DFT results

ZrAgAl2 (P4/mmm)
functional: PET-MAD-S 1.6 (machine-learned potential)
incompressibility: 98 GPa

PtTe₃ (P4/mmm)
functional: PET-OMAD-S (machine-learned potential)
incompressibility: 88 GPa

MgCoSb (F-43m)
functional: HISS
incompressibility: 104 GPa

Ti₂MoAl₅ (Pmm2)
functional: PBEsol
incompressibility: 129 GPa

LaTaN2Te (P4mm)
functional: PBEsol
incompressibility: 109 GPa

TaW₃Se₇Te (P3m1)
functional: rVV10
incompressibility: 50 GPa

Mg3ZnSeTe3 (Cm)
functional: PBEsol
incompressibility: 41 GPa

Eu₂Ag₂Al (Immm)
functional: PBEsol
incompressibility: 54 GPa

TiHfCAs (P-6m2)
functional: PBEsol
incompressibility: 178 GPa

Mo₃WSe₁₂ (P-1)
functional: PET-MAD-S 1.6 (machine-learned potential)
incompressibility: 62 GPa

CdHg₃TeSe₃ (Cm)
functional: Stillinger-Weber (force field)
incompressibility: 49 GPa

Au₃Pd₂In (P-6m2)
functional: r2SCAN
incompressibility: 139 GPa

NbReSeTe3 (P3m1)
functional: rVV10
incompressibility: 40 GPa

TlIn₃Br₄ (Cmmm)
functional: PBEsol
incompressibility: 21 GPa

Li₂CdSn (F-43m)
functional: HSE06
incompressibility: 42 GPa

SrPt₂Cu₃ (P6/mmm)
functional: PBEsol
incompressibility: 129 GPa

RhNi₃ (I4/mmm)
functional: PBEsol
incompressibility: 237 GPa

Ca₃SeC₃ (P-6m2)
functional: SevenNet-l3i5 (machine-learned potential)
incompressibility: 54 GPa

Ru₄Al₃Ga (Im-3m)
functional: LDA
incompressibility: 236 GPa

NbW₃MoC₅ (P3m1)
functional: PET-OMat-S (machine-learned potential)
incompressibility: 346 GPa

Ru₂GeSn (P4/mmm)
functional: PET-OMat-S (machine-learned potential)
incompressibility: 182 GPa

Ag₂HgSnSe₄ (I-42m)
functional: PET-MAD-S 1.6 (machine-learned potential)
incompressibility: 47 GPa

ZrTa (P4/nmm)
functional: HSE06
incompressibility: 124 GPa

Fr₂CaH₄ (I4/mmm)
functional: PBEsol
incompressibility: 17 GPa